Simulation summary

| formula | space group | system | theory | remark | result |
|---|---|---|---|---|---|
| Na4TcO5 | I4 | - | r²SCAN | doubtful: the cells may be in different spin or electronic states, so their differences needn't come from the stated change | density of states within about 0.4 eV of the Fermi level 0.381 states/eV per atom |
| 1T-Li2NiO2 | - | (0001)-oriented surface, thickness t = 14.8 Å | HSE | doubtful: two programs disagree under PBEsol | calculated band gap 3.15 eV |
| CaSb | No. 160 | (11-20)-oriented surface, thickness t = 9.7 Å | r²SCAN | - | surface energy 0.75 J/m² |
| HfNi6Si4 | No. 187 | neutral vacant Ni site (12-fold site), 33-atom supercell, referenced to the pure elements | r2SCAN+rVV10 | doubtful: it includes the strain energy of another functional's geometry | formation energy 1.58 eV |
| Mo3Se7TeV | No. 156 | substitutional S impurity at the Se site (site 4 of 7), 1-in-21 replacement | HSE06+D3(BJ) | - | density of states within about 0.4 eV of the Fermi level 0.085 states/eV per atom; spin polarisation near the Fermi level 8.65 %; net spin moment of the cell 3.092 μB; largest spin moment on one atom 1.153 μB |
| AlAu4Ti3 | No. 139 | (100)-oriented surface, thickness t = 11.0 Å | r²SCAN | - | density of states within about 0.2 eV of the Fermi level 0.660 states/eV per atom; spin polarisation near the Fermi level 21.99 %; largest spin moment on one atom 1.084 μB |
| ordered Zr0.5Ti0.5TaN2 | No. 25 | neutral vacant N site (next to 3 Ta, 1 Ti and 2 Zr), 32-atom supercell, referenced to the pure elements | GGA-PBEsol | - | formation energy 3.04 eV |
| AgAl9Pd5 | No. 146 | - | HSE | - | calculated band gap 0.00 eV |